hybrid DFT (HSE06) predicts that the arsenic–vacancy complex (As_N–V_N) in wurtzite gallium mononitride (charge 0, spin 1/2, about Cs symmetry, nucleus: Ga with 3 N at 1.95 to 1.97 Å and 1 Ga at 2.61 Å, 3.21 Å from the atom with the most spin) (remark: the isotropic part lacks core polarization) has a gallium-69 hyperfine parameter along the principal axis of weakest coupling of 435 MHz, a ⁶⁹Ga A-tensor eigenvalue of intermediate magnitude of 438 MHz and a principal value of A(⁶⁹Ga) with the greatest magnitude of 516 MHz.

hybrid DFT (HSE06) gives N on O's site next to a vacancy of O in β-Ga2O3 (C2/m) (charge +2, spin 1/2, on the O site with 4 Ga at a mean 2.01 Å and the O site with 3 Ga at a mean 1.87 Å, about C1 symmetry, nucleus: Ga with 4 O at 1.85 to 2.08 Å and 1 N at 1.93 Å, 1.93 Å from the atom with the most spin) (remark: the isotropic part lacks core polarization) a gallium-69 hyperfine parameter along the principal axis of weakest coupling of -119 MHz, a ⁶⁹Ga A-tensor eigenvalue of intermediate magnitude of -128 MHz and a principal value of A(⁶⁹Ga) with the greatest magnitude of -132 MHz.